Calculations on Mn5VTa4 [#123] (+1% equibiaxial strain in (001)) with r²SCAN yield a lattice parameter a of 3.042 angstrom, a length of lattice vector c of 14.97 angstrom, a calculated density of 12.58 g/cm3, a mean nearest-neighbor separation of 2.613 angstrom, a minimum first-shell distance around Ta of 2.634 angstrom and a maximum first-shell bond length around tantalum of 3.044 angstrom.

With r2SCAN+D3(BJ), we obtain for SnTa2TiS8 [#10] (cell parameters taken from TiTa2VS8) a bulk modulus of 60 GPa.

Calculations on Sr2CaB2Se6 [C2/m] with N12 yield a volume per atom of 25.5 A^3/atom.

Calculations on C10H8N2O2Te [#2] with HSE06+D3(BJ) yield a calculated band-gap energy of 3.11 eV.

With PET-MAD-S 1.6 (machine-learned potential), we obtain for VTaRu2O8 [#44] (-1.2% equibiaxial strain in (010)) a volume per atom of 10.4 A^3/atom.

Calculations on Sn5SSe3Te [#107] with HSE03 (remark: doubtful: the gap is so narrow that the bands may be crossed or inverted) yield a calculated E_g (direct) of 0.184 eV.

With BEEF-vdW, we obtain for TaFe2B4 [Immm] a net spin moment of 0.28 μ_B/atom.

Calculations on B3P2As [#25] (at a pressure of 8 GPa) with HSE yield a calculated E_g (direct) of 2.003 eV.